Calculated properties

ordered Hf₀.₅Zr₀.₅NiSi₂ (space group #99) was studied in MS1, where its electronic DOS in a window of about ±0.4 eV centered on the Fermi energy equals 0.596 states/eV per atom.
Li2MnBr4 (space group Cmmm) was studied in WC, where its volume per atom equals 23 Å³/atom.
TiRb₂Cl₅ (space group #123) was studied in PBEsol+DMFT, where its largest screened d-shell local moment in the paramagnetic phase equals 0.987 Bohr magnetons and its max. d-shell μ_inst equals 1.399 Bohr magnetons.
A nanosheet of tantalum(IV) sulfide was studied in DFT (LDA), where its work function Φ equals 6.2 eV.